formula  space group  case  functional  lowest ω_opt(Γ) (< 0 if imaginary) [cm-1]
Cd3Zn3Se2Te4  Cm  -  MACE-MPA-0 (machine-learned potential)  26.75
SrPd2SnP  I4mm  -  PET-OMAD-S (machine-learned potential)  35.09
BaAg2Si2  I4/mmm  +1% (110) biaxial strain  DFT-PBEsol  70.01
GePb2Te3  P-3m1  -  DFT-PBEsol  24.43